Simulation summary

Formula & Symmetry & Functional & Result \\
\hline
AuBa$_{2}$Si & Cmcm, no. 63 & r2SCAN & first-neighbor distance r(Si–Si) 2.55 Å; first-neighbor distance r(Ba–Au) 3.26 Å \\
ScTi2Al & Cmcm & r2SCAN & first-neighbor distance r(Ti–Al) 2.81 Å; first-neighbor distance r(Ti–Ti) 2.84 Å; first-neighbor distance r(Sc–Al) 2.95 Å \\
C$_{10}$H$_{8}$N$_{6}$ & P2$_{1}$/c, no. 14 & r²SCAN+rVV10 & first-neighbor distance r(C–H) 1.08 Å; first-neighbor distance r(C–N) 1.15 Å \\
CsRbUCl6 & P-31c & r²SCAN+U & first-neighbor distance r(U–Cl) 2.64 Å; first-neighbor distance r(Rb–Cl) 3.34 Å; first-neighbor distance r(Cs–Cl) 3.52 Å \\